First-principles data

1. a single Co adatom on Ru(0001) with In in a quarter of its top layer: RPBE (remark: the same calculation in r2SCAN+rVV10 missed its lab check on metal adatoms; the added element's arrangement is assumed) adsorption energy referenced to the isolated gas-phase atom (negative if bound) -3.444 eV
2. Ir/Cu(111) (single adatom, 3% biaxial tensile strain): PBEsol (remark: the same calculation in r2SCAN+rVV10 missed its lab check on metal adatoms; functionals disagree on its spin) adsorption energy referenced to the isolated gas-phase atom (negative if bound) -4.937 eV